crystal & symmetry & case & functional & result \\
\hline
BrF$_{3}$PdRb$_{2}$ & Amm2, no. 38 & neutral palladium vacancy defect (VPd), 28-site supercell & DD-r²SCANH & computed gap between filled and empty levels 2.383 eV; net spin moment of the cell 2 μB; largest spin moment on one atom 0.568 μB \\
GeSi$_{13}$ & P1, no. 1 & neutral silicon vacancy defect (VSi) (site 3 of 7), 42-site supercell & r²SCAN+SOC & computed gap between filled and empty levels 0.000 eV \\
Pb$_{3}$Se$_{4}$Sn & I4/mmm, no. 139 & neutral interstitial hydrogen (H$_{\mathrm{i}}$), 32-site supercell & r2SCAN & computed gap between filled and empty levels 0.000 eV \\
Cd$_{3}$SeTe$_{2}$ & P6$_{3}$mc, no. 186 & tellurium-site antimony (SbTe) (site 2 of 2), substitution level 1/12 & HSE06 & computed gap between filled and empty levels 0.000 eV \\
Cd9Hg6Te2Se13 & Cm & close pair & WC & computed gap between filled and empty levels 0.000 eV \\
Br$_{2}$ClY & C2/m, no. 12 & bromine-site selenium (SeBr), substitution level 1/16 & evGW@r²SCAN & computed gap between filled and empty levels 3.913 eV \\
GeLu$_{2}$O$_{7}$Si & Cm, no. 8 & neutral interstitial copper (Cu$_{\mathrm{i}}$), 33-site supercell & RS-DDH & computed gap between filled and empty levels 2.364 eV; net spin moment of the cell 1 μB; largest spin moment on one atom 0.093 μB \\
AlO$_{6}$Sc$_{2}$V & R3, no. 146 & oxygen-site nitrogen (N$_{\mathrm{O}}$) (site 2 of 2), 16.7% N substitution & r²SCAN+D3(BJ)-ATM & computed gap between filled and empty levels 1.249 eV \\